Computed values

WFe4B2P (I4/mcm, no. 140) was studied in r²SCAN, where its modulus of rigidity (G) equals 110 GPa and its tensile modulus equals 279 GPa.

Within r2SCAN+rVV10, ordered Hg0.25Cd0.75Te (P-43m, no. 215) is found to have a modulus of rigidity (G) of 13 GPa and a tensile modulus of 37 GPa.

Within r²SCAN, LuZrO3F (Pc) is found to have a modulus of rigidity (G) of 72.3 GPa and a tensile modulus of 189 GPa.

Within r2SCAN+rVV10, K3Ag3As2 (R-3m) is found to have a modulus of rigidity (G) of 14 GPa and a tensile modulus of 35 GPa.

Co3PdAs2 (cobalt palladium arsenide) (P4mm, no. 99) was studied in r²SCAN, where its modulus of rigidity (G) equals 49 GPa and its tensile modulus equals 134 GPa.

Th3IrH4O4 (P4/mmm, no. 123) was studied in r2SCAN+rVV10, where its modulus of rigidity (G) equals 63 GPa and its tensile modulus equals 169 GPa.

Within r²SCAN, Nb11MoSb4 (niobium molybdenum antimonide) (P-4m2, no. 115) is found to have a modulus of rigidity (G) of 94 GPa and a tensile modulus of 241 GPa.

Sr7LaGe2V6O24 (R-3m, no. 166) was studied in PBEsol, where its modulus of rigidity (G) equals 115 GPa and its tensile modulus equals 287 GPa.

YCuS2 (yttrium copper sulfide) (Pnma, no. 62) was studied in r²SCAN, where its modulus of rigidity (G) equals 32 GPa and its tensile modulus equals 84 GPa.

Within r2SCAN+rVV10, vacancy-ordered double perovskite Cs2SnBr6 (Fm-3m) is found to have a modulus of rigidity (G) of 8 GPa and a tensile modulus of 21 GPa.

MnNb4Te4 (manganese niobium telluride) (Ibam, no. 72) was studied in r2SCAN+rVV10, where its modulus of rigidity (G) equals 19 GPa and its tensile modulus equals 47 GPa.

intermetallic Ta3Cr (Pm-3n, no. 223) was studied in r²SCAN, where its modulus of rigidity (G) equals 95 GPa and its tensile modulus equals 244 GPa.